Computed values

| formula | system | theory | remark | result |
|---|---|---|---|---|
| amorphous GeS2 | reaction Ge-S + HCl → Ge-Cl + H-S of one molecule with one Ge-S bond, at one 2.21 Å bond picked as typical, with the attacked Ge bonded to 4 S, and the leaving S to 2 Ge at an angle of 98° to the bond, at the transition state | r2SCAN+rVV10 | a learned potential made the glass; leaves out any barrier to the bond's final parting | Bader charge on Ge at the site of attack 1.36 e; partial charge (Bader) on the leaving S -0.52 e; Bader charge q of the Cl from the incoming molecule -0.60 e; Bader charge on the transferred H atom 0.27 e |
| GeSe glass | reaction Ge-Se + NH3 → Ge-NH2 + H-Se of one molecule with one Ge-Se bond, at one 2.43 Å bond picked for a low transition state, with the attacked Ge bonded to 2 Se and 2 Ge, and the leaving Se to 2 Ge at an angle of 94° to the bond, at the transition state | r2SCAN+rVV10 | a learned potential made the glass; the highest of 2 saddles | Bader charge on Ge at the site of attack 0.78 e; partial charge (Bader) on the leaving Se -0.24 e; Bader charge q of the N from the incoming molecule -1.34 e; Bader charge on the transferred H atom 0.07 e |
| GeSe<sub>2</sub> glass | reaction Ge-Se + HF → Ge-F + H-Se of one molecule with one Ge-Se bond, at a single Ge–Se bond (length 2.4 Å) picked for a low-lying product, the Ge attacked having 4 Se bonded and the Se leaving having 2 Ge, angled 79° to the bond, TS | r2SCAN+rVV10 | a learned potential made the glass; the highest of 2 saddles | Bader charge on Ge at the site of attack 1.19 e; partial charge (Bader) on the leaving Se -0.36 e; Bader charge q of the F from the incoming molecule -0.75 e; Bader charge on the transferred H atom 0.29 e |
| amorphous GeO2 | reaction Ge-O + NH3 → Ge-NH2 + H-O of one molecule with one Ge-O bond, at one 1.75 Å bond picked for a low transition state, with the attacked Ge bonded to 4 O, and the leaving O to 2 Ge at an angle of 160° to the bond, with the molecule beside it, before it reacts | r2SCAN+rVV10 | a learned potential made the glass | Bader charge on Ge at the site of attack 2.50 e; partial charge (Bader) on the leaving O -1.31 e; Bader charge q of the N from the incoming molecule -1.27 e; Bader charge on the transferred H atom 0.49 e |